Calculated properties

Within WC, Ni$_{2}$CuAl intermetallic (Pmmm) is found to have a density of states within about 0.2 eV of the Fermi energy of 0.357 states/eV per atom and a mean Fermi velocity ⟨v$_{F}$⟩ of 5.597 10⁵ m/s.
Within GGA-PBEsol, a (0 0 1) slab of Ti$_{2}$Ge (titanium germanide) (I4/mmm) (slab thickness = 14.3 Å) is found to have a density of states within about 0.2 eV of the Fermi energy of 1.163 states/eV per atom.
Within HSE06, the (110) surface of YScAuAg (F-43m) (4.9 Å film) (remark: doubtful) is found to have a density of states within about 0.2 eV of the Fermi energy of 0.744 states/eV per atom.
The (11-20) surface of MgScS2 (R-3m) (3.6 Å film) was studied in GGA-PBEsol, where its density of states within about 0.2 eV of the Fermi energy equals 0.890 states/eV per atom.
Within HSE06, a slab cut parallel to the (100) plane of Pt$_{8}$Al intermetallic (approximately 8 Å thick, {110} in cubic notation) is found to have a density of states within about 0.2 eV of the Fermi energy of 0.721 states/eV per atom.
LaZnAl intermetallic (C2/m) was studied in HSE06, where its density of states within about 0.2 eV of the Fermi energy equals 0.353 states/eV per atom.
A (0 0 1) slab of TiGe (titanium germanide) (Cmcm) (slab thickness = 16.5 Å) was studied in HSE06, where its density of states within about 0.2 eV of the Fermi energy equals 0.342 states/eV per atom.
A (0 1 0) slab of CoCrP$_{2}$ (cobalt chromium phosphide) (Pmc2$_{1}$) (slab thickness = 11.5 Å) was studied in GGA-PBEsol, where its density of states within about 0.2 eV of the Fermi energy equals 0.867 states/eV per atom, its spin polarization near the Fermi level equals -34.55 % and its highest spin moment of any atom equals 0.503 Bohr magnetons.
Within HSE12s, Sc$_{4}$S (scandium sulfide) (R$\bar{3}$m) is found to have a density of states within about 0.2 eV of the Fermi energy of 1.069 states/eV per atom.
Within GGA-PBEsol, a (0 0 1) slab of Hf$_{2}$Ta$_{2}$NbC$_{5}$ (hafnium tantalum niobium carbide) (I4/mmm) (slab thickness = 11.2 Å) is found to have a density of states within about 0.2 eV of the Fermi energy of 0.338 states/eV per atom.
Within HISS+SOC, the (100) surface of Pd2Al (Pnma) (10.8 Å film) is found to have a density of states within about 0.2 eV of the Fermi energy of 0.284 states/eV per atom.
Within r²SCAN, a (1 0 0) slab of SrZnGa$_{2}$Sn intermetallic (Imm2) (slab thickness = 8.9 Å) (remark: doubtful) is found to have a density of states within about 0.2 eV of the Fermi energy of 0.334 states/eV per atom.
Within r2SCAN+SOC, La$_{3}$Cu intermetallic (P4/mmm) is found to have a density of states within about 0.2 eV of the Fermi energy of 1.379 states/eV per atom and a mean Fermi velocity ⟨v$_{F}$⟩ of 3.251 10⁵ m/s.
Ag$_{2}$TeS (Cmc2$_{1}$) was studied in HSE06, where its density of states within about 0.2 eV of the Fermi energy equals 0.054 states/eV per atom.
Within r2SCAN+D3(BJ)+SOC, a (10$\bar{1}$0) slab of Pd$_{6}$Cu$_{2}$Ge (palladium copper germanide) (P$\bar{6}$2m) (slab thickness = 18.8 Å) is found to have a density of states within about 0.2 eV of the Fermi energy of 0.438 states/eV per atom.
Fe$_{2}$Ge (iron germanide) (I4/mmm) was studied in GGA-PBEsol, where its density of states within about 0.2 eV of the Fermi energy equals 0.921 states/eV per atom, its mean Fermi velocity ⟨v$_{F}$⟩ equals 3.297 10⁵ m/s, its spin polarization near the Fermi level equals -46.44 %, its G$_{VRH}$ equals 48.83 GPa, its aggregate Young's modulus Y (VRH) equals 132.3 GPa and its elastic modulus C$_{11}$ equals 164.5 GPa.
A (1 0 1) slab of RhNi$_{4}$Al$_{5}$ intermetallic (P4/mmm) (slab thickness = 8.5 Å) was studied in SG4, where its density of states within about 0.2 eV of the Fermi energy equals 0.480 states/eV per atom.
Zr$_{6}$N$_{2}$O(0 0 1) surface (Pnnm) (slab thickness = 19.5 Å) was studied in LDA, where its density of states within about 0.2 eV of the Fermi energy equals 0.704 states/eV per atom.
Within LDA, RuPdGa$_{2}$ intermetallic (P4/mmm) is found to have a density of states within about 0.2 eV of the Fermi energy of 0.262 states/eV per atom and a mean Fermi velocity ⟨v$_{F}$⟩ of 7.189 10⁵ m/s.
A (1 0 0) slab of CaLa$_{4}$N$_{4}$ (calcium lanthanum nitride) (I4/m) (slab thickness = 8.2 Å) was studied in v2-sregTM, where its density of states within about 0.2 eV of the Fermi energy equals 0.425 states/eV per atom.
Ni$_{3}$Cu$_{2}$Al$_{5}$ intermetallic (Cmmm) was studied in r²SCAN, where its density of states within about 0.2 eV of the Fermi energy equals 0.249 states/eV per atom.
A (10$\bar{1}$0) slab of MoNiAs (molybdenum nickel arsenide) (P$\bar{6}$2m) (slab thickness = 15.5 Å) was studied in r²SCAN, where its density of states within about 0.2 eV of the Fermi energy equals 0.699 states/eV per atom.
Mn5Ir (P-62m) was studied in LDA, where its density of states within about 0.2 eV of the Fermi energy equals 1.133 states/eV per atom.
an intermetallic IrBi2(001) slab (C2/m) (17.5 Å thick film) was studied in GGA-PBEsol, where its density of states within about 0.2 eV of the Fermi energy equals 0.545 states/eV per atom.
Nb$_{4}$SnC$_{2}$S (P$\bar{6}$m2) was studied in HSE06, where its density of states within about 0.2 eV of the Fermi energy equals 0.331 states/eV per atom.
A (11$\bar{2}$0) slab of Y$_{3}$PdAg$_{2}$ intermetallic (P$\bar{3}$m1) (slab thickness = 7.5 Å) was studied in HSEsol, where its density of states within about 0.2 eV of the Fermi energy equals 0.717 states/eV per atom.
PtPd8 (I4/mmm) was studied in r²SCAN, where its density of states within about 0.2 eV of the Fermi energy equals 2.021 states/eV per atom.
Within HSE06, Ag5Al (Cmmm) is found to have a density of states within about 0.2 eV of the Fermi energy of 0.251 states/eV per atom.
CoAlF6 (R-3) was studied in GGA-PBEsol, where its density of states within about 0.2 eV of the Fermi energy equals 0.775 states/eV per atom, its spin polarization near the Fermi level equals -100 %, its G$_{VRH}$ equals 45.45 GPa, its aggregate Young's modulus Y (VRH) equals 93.41 GPa, its elastic modulus C$_{11}$ equals 81.67 GPa and its elastic modulus C$_{12}$ equals -26.90 GPa.
Within r²SCAN, a (1 0 0) slab of V$_{5}$Ga$_{3}$ intermetallic (I$\bar{4}$m2) (slab thickness = 7.3 Å) is found to have a density of states within about 0.2 eV of the Fermi energy of 0.806 states/eV per atom.
Within HSE06, a (10$\bar{1}$0) slab of Ru$_{2}$RhAl$_{3}$ intermetallic (P$\bar{3}$m1) (slab thickness = 10.9 Å) is found to have a density of states within about 0.2 eV of the Fermi energy of 0.283 states/eV per atom.
Within GGA-PBEsol, the (100) surface of Cu2Sb-type MnAlGe (P4/nmm) (3.8 Å film) is found to have a density of states within about 0.2 eV of the Fermi energy of 0.832 states/eV per atom and a highest spin moment of any atom of 2.854 Bohr magnetons.